First-principles data

Calculations on Sr₄Ca₄CuCo₇O₂₄ (Cm, monoclinic) with r2SCAN+U yield a DOS at E_F of 0.17 per eV per atom.